Task: estimate the PBEsol (partly with r²SCAN force constants) + T-matrix and Boltzmann transport result for an As substitutional on Ga in corundum-type gallium(III) oxide (neutral, 1e20 defects/cm³, averaged over directions) (remark: the same calculation in r2SCAN missed its lab check; may not be converged in the phonon mesh).
Answer: decrease in the lattice contribution to the thermal conductivity at room temperature 7.6 % and extra thermal resistivity at room temperature 5.4 m K/kW

Task: estimate the r²SCAN + T-matrix and Boltzmann transport result for a Zn substitutional on Si in 4H-silicon carbide (P6₃mc) (4H polytype, hexagonal (h) Si site, charge -2, no free-carrier scattering, 1e20 defects/cm³, averaged over directions) (remark: this method missed its lab check on dopants that give free carriers; the defect's scattering is probably a little low).
Answer: decrease in the lattice contribution to the thermal conductivity at room temperature 53 % and extra thermal resistivity at room temperature 2.6 m K/kW

Task: estimate the PBEsol (partly with r²SCAN force constants) + T-matrix and Boltzmann transport result for a substitutional Zn atom in C (carbon) (Fd3̄m) (charge +1, 3 unpaired electrons, no free-carrier scattering, 1e20 defects/cm³) (remark: the same calculation in r2SCAN missed its lab check on dopants that give free carriers; leaves out scattering by the defect's spin or reorientation; from a small supercell, whose images affect the defect strongly).
Answer: decrease in the lattice contribution to the thermal conductivity at room temperature 74 % and extra thermal resistivity at room temperature 1.3 m K/kW

Q: What does r²SCAN + T-matrix and Boltzmann transport give for Al in an interstitial position in zinc-blende GeSi (F4̄3m) (ordered model, charge +1, no free-carrier scattering, 1e20 defects/cm³) (remark: this method missed its lab check on dopants that give free carriers; the real, disordered material conducts heat much less well)?
A: The decrease in the lattice contribution to the thermal conductivity at room temperature is 45 % and the extra thermal resistivity at room temperature is 6.4 m K/kW.

Task: estimate the r²SCAN + T-matrix and Boltzmann transport result for a Sn substitutional on Ga in ZnInGaO₄ (indium gallium zinc oxide) (R3m) (ordered model, charge +1, no free-carrier scattering, 1e20 defects/cm³, averaged over directions) (remark: this method missed its lab check on dopants that give free carriers; the defect's scattering is probably a little low; the real, disordered material conducts heat much less well; probably a little high, from the phonon mesh).
Answer: decrease in the lattice contribution to the thermal conductivity at room temperature 6.6 % and extra thermal resistivity at room temperature 2.8 m K/kW

Task: estimate the PBEsol (partly with r²SCAN force constants) + T-matrix and Boltzmann transport result for H in an interstitial position in α-aluminum oxide (charge +1, no free-carrier scattering, 1e20 defects/cm³, averaged over directions) (remark: the same calculation in r2SCAN missed its lab check on dopants that give free carriers; the defect's scattering is probably a little low).
Answer: decrease in the lattice contribution to the thermal conductivity at room temperature 7.7 % and extra thermal resistivity at room temperature 2.3 m K/kW

Task: estimate the PBEsol (partly with r²SCAN force constants) + T-matrix and Boltzmann transport result for a Ni substitutional on Mg in rock-salt magnesia (neutral, 2 unpaired electrons, 1e20 defects/cm³) (remark: the same calculation in r2SCAN missed its lab check; leaves out scattering by the defect's spin or reorientation).
Answer: decrease in the lattice contribution to the thermal conductivity at room temperature 16 % and extra thermal resistivity at room temperature 3.4 m K/kW

Task: estimate the HSE06 (partly with r²SCAN force constants) + T-matrix and Boltzmann transport result for a H substitutional on As in zinc-blende gallium(III) arsenide (charge -2, H relaxed off the site, like an interstitial beside a vacancy, no free-carrier scattering, 1e20 defects/cm³) (remark: the same calculation in r2SCAN missed its lab check on dopants that give free carriers; the defect's scattering is probably a little low; may not be converged in the phonon mesh; from a small supercell, whose images affect the defect strongly; rough, as an atom is too loosely held to be harmonic).
Answer: decrease in the lattice contribution to the thermal conductivity at room temperature 79 % and extra thermal resistivity at room temperature 82 m K/kW

Q: What does PBEsol (partly with r²SCAN force constants) + T-matrix and Boltzmann transport give for Ti on Si's site in beta-Si3N4 (P63/m) (neutral, 1e20 defects/cm³, averaged over directions) (remark: the same calculation in r2SCAN missed its lab check; this method makes the pure crystal's conductivity far too high; a defect's relative effect may be much too large)?
A: The decrease in the lattice contribution to the thermal conductivity at room temperature is 46 %.

Q: What does HSE06 (partly with r²SCAN force constants) + T-matrix and Boltzmann transport give for F on As's site in zinc-blende AlAs (F-43m) (charge +2, F relaxed off the site, no free-carrier scattering, 1e20 defects/cm³) (remark: the same calculation in r2SCAN missed its lab check on dopants that give free carriers; the defect's scattering is probably a little low)?
A: The decrease in the lattice contribution to the thermal conductivity at room temperature is 74 % and the extra thermal resistivity at room temperature is 29 m K/kW.

Task: estimate the HSE06 (partly with r²SCAN force constants) + T-matrix and Boltzmann transport result for C in an interstitial position in α-germanium (charge +1, 1 unpaired electron, no free-carrier scattering, 1e20 defects/cm³) (remark: the same calculation in r2SCAN missed its lab check on dopants that give free carriers; leaves out scattering by the defect's spin or reorientation; rough, as its electronic state depends on the k-points).
Answer: decrease in the lattice contribution to the thermal conductivity at room temperature 43 % and extra thermal resistivity at room temperature 11 m K/kW

Q: What does HSE06 (partly with r²SCAN force constants) + T-matrix and Boltzmann transport give for a Ni substitutional on Sn in rutile stannic oxide (P4₂/mnm) (neutral, 1e20 defects/cm³, averaged over directions) (remark: the same calculation in r2SCAN missed its lab check)?
A: The decrease in the lattice contribution to the thermal conductivity at room temperature is 16 % and the extra thermal resistivity at room temperature is 4.1 m K/kW.

Task: estimate the HSE06 (partly with r²SCAN force constants) + T-matrix and Boltzmann transport result for Pt on Al's site in wurtzite AlN (P63mc) (charge -3, Pt relaxed off the site, no free-carrier scattering, 1e20 defects/cm³, averaged over directions) (remark: the same calculation in r2SCAN missed its lab check on dopants that give free carriers; the defect's scattering is probably a little low).
Answer: decrease in the lattice contribution to the thermal conductivity at room temperature 77 % and extra thermal resistivity at room temperature 9.9 m K/kW

Q: What does r²SCAN + T-matrix and Boltzmann transport give for an O substitutional on N in BN (boron nitride) (F4̄3m) (charge +1, no free-carrier scattering, 1e20 defects/cm³) (remark: this method missed its lab check on dopants that give free carriers; the defect's scattering is probably a little low)?
A: The decrease in the lattice contribution to the thermal conductivity at room temperature is 22 % and the extra thermal resistivity at room temperature is 0.34 m K/kW.

Task: estimate the PBEsol (partly with r²SCAN force constants) + T-matrix and Boltzmann transport result for a H substitutional on P in cubic aluminium phosphide (neutral, H relaxed off the site, like an interstitial beside a vacancy, 1e20 defects/cm³) (remark: the same calculation in r2SCAN missed its lab check).
Answer: decrease in the lattice contribution to the thermal conductivity at room temperature 62 % and extra thermal resistivity at room temperature 20 m K/kW

Task: estimate the r²SCAN + T-matrix and Boltzmann transport result for a Ge substitutional on In in zinc-blende indium(III) phosphide (F4̄3m) (charge +1, no free-carrier scattering, 1e20 defects/cm³) (remark: this method missed its lab check on dopants that give free carriers; the defect's scattering is probably a little low).
Answer: decrease in the lattice contribution to the thermal conductivity at room temperature 43 % and extra thermal resistivity at room temperature 12 m K/kW

Task: estimate the PBEsol (partly with r²SCAN force constants) + T-matrix and Boltzmann transport result for S on Si's site in diamond cubic Si (Fd-3m) (charge +2, no free-carrier scattering, 1e20 defects/cm³) (remark: the same calculation in r2SCAN missed its lab check on dopants that give free carriers; from a small supercell, whose images affect the defect strongly).
Answer: decrease in the lattice contribution to the thermal conductivity at room temperature 19 % and extra thermal resistivity at room temperature 1.8 m K/kW